Calculated properties

With rMS-RPBEl, we obtain for IrCuAl₂ (Cmme, orthorhombic) (-1.6% uniaxial strain along [010]) a density of states within about 0.2 eV of the Fermi level of 0.084 states/eV per atom.
With DFT-PBEsol, we obtain for Fe₃Sn₂Ge (P6/mmm, hexagonal) (spins up-up-down) a mean distance to the nearest neighbour of 2.556 Å.